## low-density a-InGaZnO4 (ρ = 5.24 g/cm³), In atom (neighbours O at 2.01, 2.06, 2.13 and 2.13 Å; nearest metal In at 3.17 Å; 2.3 Å from the defect) at an O vacancy (charge +1; the missing O was bonded to 2 In and 1 Zn; nearest metals Zn at 1.9 Å, In at 2.3 Å, In at 2.5 Å, Ga at 3.1 Å and Ga at 3.8 Å)
LAK on r2SCAN geometries results
remark: a learned potential made the glass; this form is never the stable one in HSE06
s-projected atomic spin population (PAW sphere): 0.009 electrons
l = 1 projected spin population in the atom's PAW augmentation sphere: 0.003 electrons
d component of the site-projected spin magnetisation (PAW sphere): 0.005 electrons

## amorphous In-Ga oxide (In:Ga = 1:2), Ga atom (neighbours O at 1.87, 1.88, 1.90, 1.96 and 2.12 Å; nearest metal Ga at 2.93 Å; 2.51 Å from the defect) at interstitial H (charge 0; as H on metal; nearest metals Ga at 2.1 Å, Ga at 2.5 Å, In at 2.5 Å, Ga at 2.6 Å and Ga at 3.1 Å)
LAK on r2SCAN geometries results
remark: a learned potential made the glass; this form is never the stable one in HSE06
s-projected atomic spin population (PAW sphere): -0.002 electrons
l = 1 projected spin population in the atom's PAW augmentation sphere: -0.003 electrons
d component of the site-projected spin magnetisation (PAW sphere): 0.001 electrons

## a-InGaZnO (In:Ga:Zn = 1:3:2), O atom (neighbours Ga at 1.83 Å (which has 3 O), In at 2.07 Å (5 O), In at 2.28 Å (6 O); 3.05 Å from the defect) at an O vacancy (charge +1; the missing O was bonded to 1 In and 2 Ga; nearest metals Ga at 1.8 Å, Ga at 1.8 Å, In at 2.5 Å, Ga at 3.0 Å and Zn at 3.2 Å)
HSE06 on r2SCAN geometries results
remark: a learned potential made the glass; this form is never the stable one in HSE06
s-projected atomic spin population (PAW sphere): 0.004 electrons
l = 1 projected spin population in the atom's PAW augmentation sphere: 0.070 electrons

## amorphous Ga-Zn-O with Ga:Zn = 1:1, O atom (neighbours Ga at 1.90 Å (which has 4 O), Zn at 1.99 Å (4 O), Zn at 2.00 Å (4 O), Zn at 2.04 Å (3 O); 3.24 Å from the defect) at an O vacancy holding one H (charge 0; as H on metal; the missing O was bonded to 1 Ga and 2 Zn; nearest metals Ga at 1.6 Å, Zn at 1.7 Å, Zn at 2.3 Å, Ga at 3.2 Å and Ga at 3.4 Å)
HSE06 on r2SCAN geometries results
remark: a learned potential made the glass; this form is never the stable one in HSE06
s-projected atomic spin population (PAW sphere): 0.003 electrons
l = 1 projected spin population in the atom's PAW augmentation sphere: 0.037 electrons